First-principles data

short-circuited Al(110)/Hf0.5Zr0.5O2(001)/Al(110) capacitor with a polar Pca2_1 film, 8 cation planes in the ordered alloy film, lattice mismatch taken up by straining the fcc aluminum, sharp-interface monodomain model, polarization relative to the cubic fluorite parent by r2SCAN+rVV10 (remark: this method missed its lab check; the electrode is strained by up to 6.9%; an electrode reconstructed; includes any change in the interface's bonding) -> change in electron Schottky barrier height on polarization reversal (P away from minus toward the electrode) -0.41 eV, λ_eff of the electrode/film interface -0.031 Å
gaseous GeH3Br, name: bromogermane by binary-encounter-Bethe (BEB) theory on G0W0 levels//ωB97X-D3(BJ) (remark: not checked against measurements) -> σ_ion (total, electron impact, 100 eV) 8.36 Å², σ_ion (total, electron impact, 200 eV) 6.14 Å², σ_ion (total, electron impact, 500 eV) 3.38 Å², σ_ion (total, electron impact, 1000 eV) 2.00 Å²
monoclinic hafnium oxide, Lu-for-Hf substitution next to a Nb-for-Hf substitution, charge -1, spin 1/2, about C1 symmetry, nucleus: Hf with 7 O at 2.04 to 2.24 Å, 3.41 Å from the atom with the most spin by r2SCAN on HSE06 geometries -> net unpaired spin inside the atomic Voronoi polyhedron 0.007 electrons
Zr-doped rocksalt Zn0.67Mg0.33O with Zr on 4.17% of cation sites and charge-compensating cation vacancies on 4.17%, fully relaxed Zn28Mg16Zr2O48 supercell, one special quasi-random structure by PBEsol (remark: the same calculation in r2SCAN+rVV10 missed its lab check) -> relative energy with respect to the wurtzite phase 15.3 meV per formula unit
diamond (carbon), Mo interstitial, in the lowest-energy configuration along its migration path by HSE06 (remark: the same calculation in r2SCAN missed its lab check) -> lowest principal elastic dipole moment at charge 0 (positive sign: defect expands the lattice) 39.1 eV, intermediate eigenvalue of the elastic dipole tensor in charge state 0 (positive for lattice expansion) 56.7 eV, highest principal component of the elastic dipole tensor, P_max (charge state 0, positive for expansion of the host) 101.0 eV
CHOH* → HCO* + H* step on the (101) face of Al/Cu-terminated θ-CuAl2 by rev-vdW-DF2 -> length of the breaking O-H bond in the transition state 1.39 Å, magnitude of the TS imaginary frequency with the slab atoms held fixed 1239 cm⁻¹, net QTAIM charge on the adsorbate in the transition state -1.99 e, change in forward activation energy on including zero-point energy -0.20 eV
beta-gallium oxide (space group C2/m, #12), S-for-O substitution next to a Ga vacancy, mean bond lengths 1.84 Å to the 4 O neighbours of the Ga site and 1.87 Å to the 3 Ga neighbours of the O site, net magnetization 1 μB at charge +2 and 0 μB at charge +1, metastable configuration of charge +1 by r²SCAN (remark: it has rearranged away from the named sites; one charge is never the lowest (negative U); the same atoms are lower as another defect; the host also self-traps holes; such values missed their lab check) -> 0 K emission peak width (FWHM) for capture of a VBM hole by the +1 charge state 0.51 eV
Cu (space group Fm-3m), adsorbed atomic Br on the (111) surface, unreconstructed, with the B step (close-packed, with a triangular microfacet), on the vicinal (332) surface with terraces 11.7 Å wide, one Br per 7.6 Å of step, with Br at the step, in an hcp hollow, bonded to 1 Cu of the step's edge and 2 Cu of the terrace by PBEsol (remark: not checked against measurements; on a coarse k-mesh; may be a saddle) -> E − E(most stable step site) 0.16 eV
amorphous SiO2 surface with an OH density of 4.1 nm⁻², etch step (*O)3Si(OH) + HF(g) + HF(g) → (*O)2SiF(OH) + *OH + HF(g) (HF breaking the Si-O back bond, with a second HF as the proton's relay), initial Si site coordination: 4 O at 1.59/1.61/1.64/1.65 Å, A_cell = 1.45 nm² by HSE06-D3(BJ)//r2SCAN+rVV10 (remark: not checked against measurements; one patch of a glass that a learned potential made; one site of one small amorphous model; the surface is metastable, as it has a lower form) -> E_coads of both molecules before reaction (negative if bound) -1.36 eV
a-Ga-Zn-O (cation ratio Ga:Zn = 1:5), O atom (bonded to 4 Zn at 1.87 to 2.27 Å), non-defective cell, melt-quench realization 6 by r²SCAN (remark: such values missed their lab check; a learned potential made the glass) -> ¹⁷O quadrupolar coupling constant C_Q -3.12 MHz, asymmetry ηQ of the quadrupole coupling tensor 0.86
wurtzite AlN (space group P63mc), Ru on Al's site, charge +2, spin 1/2, about Cs symmetry, nucleus: N with 1 Ru at 1.86 Å and 3 Al at 1.96 to 2.01 Å, 1.86 Å from the atom with the most spin by HSE06 -> a_iso(¹⁴N) 0.71 MHz, dipolar hyperfine coupling T of ¹⁴N (A∥ = A_iso + 2T) 5.77 MHz, CQ(¹⁴N) 1.93 MHz, asymmetry of the EFG tensor 0.22, net unpaired spin inside the atomic Voronoi polyhedron 0.089 electrons, s-projected spin magnetization within the atom's PAW sphere 0.001 electrons
a-SiO2-coated a-InGaZnO4, Ga atom (bonded to 4 O at 1.81 to 2.05 Å and 1 Cl at 2.39 Å; bonded to the added Cl; 2.4 Å into the amorphous InGaZnO4 from the interface) at an O vacancy with added Cl (charge +1; 3.3 Å into the amorphous InGaZnO4 from the interface) in a stack by HSE06 (remark: one small model of the interface; includes a wider rearrangement of the stack) -> ground-state IAO charge of Ga 1.03 e
a-In-Zn-O (cation ratio In:Zn = 1:2), H atom (neighbours Zn at 1.65 Å (which has 4 O), Zn at 1.81 Å (4 O); nearest O at 2.42 and 2.65 Å) at interstitial H (charge -1; as H on metal; nearest metals Zn at 1.7 Å, Zn at 1.8 Å, In at 2.9 Å, Zn at 3.0 Å and Zn at 3.2 Å) by HSE06 on r2SCAN geometries (remark: such values missed their lab check, which had only other elements; a learned potential made the glass; usually not the lowest form at this charge) -> ²H C_Q 0.054 MHz, asymmetry ηQ of the quadrupole coupling tensor 0.41
antiparallel bilayer of H-WTe2 on GaS in AbbA CbC stacking, sites labeled bottom to top, uppercase for anions and lowercase for cations, strained to the same lattice parameter by rev-vdW-DF2 (remark: not checked against measurements) -> potential step ΔV (upper minus lower vacuum) 15.8 mV, ω_shear (rigid layers) 12.7 cm⁻¹, interlayer breathing mode of rigid layers 24.8 cm⁻¹
rutile titanium dioxide (space group P4_2/mnm, #136), Ti vacancy, N↑ − N↓ equivalent to 2 μB at q = 0 and 1 μB at q = -1 by DD-r2SCAN (remark: one charge is never the lowest (negative U); depends on the cell's size; from an extrapolated curve; such values missed their lab check) -> reorganisation energy λ for q = 0, starting at the q = -1 equilibrium geometry 1.54 eV
α-quartz GeO2 (space group P3121), F on O's site next to Y on Ge's site, charge +1, spin 1/2, about C1 symmetry, nucleus: O with 1 Ge at 1.71 Å and 1 Y at 2.05 Å, 2.85 Å from the atom with the most spin by r2SCAN on HSE06 geometries (remark: in a test radical the isotropic part was over 25% off the all-electron value) -> isotropic ¹⁷O hyperfine constant A_iso -13.8 MHz, electron–nuclear dipolar coupling constant T for ¹⁷O (A∥ = A_iso + 2T) -10.2 MHz
fourth transition state in the aqueous oxidation of the Cd-Te bond of Cd(OH)(H2O)2-TeH (a cluster model of CdTe) by Br2, 3 further explicit waters, etchant at 1 mol/L, multistep oxidation; at this point: Cd-Br forms and Cd-Te breaks by ωB97M-V/SMD//B3LYP-D4 (remark: the vibrations don't confirm a saddle) -> IAO charge on the central Cd atom 1.52 e, q_IAO(leaving Te) 0.30 e, Cd-Br WBO (bond being formed) 0.21
interfacial Zn at coincident Cu(111)/w-AlN(000-1) (N-terminated), one solute atom per 0.72 nm², with AlN strained -2.2% and -2.2% to fit a 13:9 surface-cell match at 13.9° rotation by r²SCAN (remark: not checked against measurements; an idealized interface, with no sites tried inside the AlN; the cell's two interfaces act on each other across the thin layer; the conductor would break within itself first; the fracture surfaces are metastable) -> free-surface segregation energy of a solute from a substitutional site in bulk Cu to the Cu fracture surface (negative if bound) -0.35 eV
gaseous Cr(CO)4(PH3), name: tetracarbonyl(phosphine)chromium by ωB97M-V//ωB97X-D3(BJ) (remark: not checked against measurements; the double hybrid and the other functionals disagree) -> IP_vert 7.39 eV
MgO (space group Fm-3m), Sc on Mg's site next to interstitial H, charge 0, C3v symmetry, local vibrational mode: the highest of 2 by r²SCAN -> KE(defect H)/KE(mode) 0.98, angular deviation from ⟨111⟩ of the motion of the hydrogen atom in the defect 0 deg
hydroxylated hexagonal La2O3(0001), with 10.0 OH per nm², surface O atom (bonded to 3 La, and to Al of the adsorbate; 0.7 Å below the adsorbate-free surface's top heavy atom) beside the adsorbed product of the step O-H* + AlEt3 → O-AlEt2* + C2H6, coverage 0.83 per nm² by HSE06 ΔSCF on r2SCAN+rVV10 geometries (remark: its lab check passed, but had no case like this; one of several forms of this termination; the surface is metastable, as it has a lower form; the substrate's O line converged slowly; the product may have lower forms; a little less sure, as it converged slowly) -> binding energy offset of the oxygen 1s photoemission peak from the substrate's own peak 0.69 eV
a single Pd adatom on monolayer MoSe2 by rev-vdW-DF2 (remark: the same calculation in r2SCAN+rVV10 missed its lab check on barriers) -> Ea for hopping along the fast-diffusion direction 0.365 eV
the aqueous cleavage of the Zr-O bond of Zr(OH)3-OZr(OH)3 (a cluster model of ZrO2) by acid hydrolysis with H3O⁺, 1 further explicit water, etchant at 1 mol/L, hydrolysis by B3LYP-D4/C-PCM (remark: this method missed its lab check; a structure keeps a stray imaginary mode; the metal has fewer neighbors than in many solids, so may react far more easily than its film; the metal may hold too few waters; with so few waters the barrier may be far off; ωB97M-V's barriers on metals are below measured ones; forms with a further bridge, which can be much lower, were left out) -> Gibbs free energy at 25 °C of the upper point relative to the lower point (points taken from the ωB97M-V barrier) 49.3 kJ/mol
OH-terminated amorphous InGaZnO4 (6.9 OH nm⁻²), O atom (in a molecule with no bond to the surface; bonded to C; one of 2 alike) of intact adsorbed CoCp(CO)2, areal coverage of 0.86 per square nanometer by r2SCAN+rVV10 (remark: one small patch, and a learned potential made the glass; the surface is metastable, as it has a lower form) -> d_O-C 1.15 Å, z coordinate relative to the highest non-hydrogen atom of the slab without adsorbate 0.3 Å